Computed values

A neutral O monovacancy (next to 3 Al) in trigonal CdAl<sub>2</sub>SnO<sub>6</sub> (space group P-3m1, #164) (30-atom cell, from the pure elements) was studied in rev-vdW-DF2, where its defect formation energy equals 6.4 eV.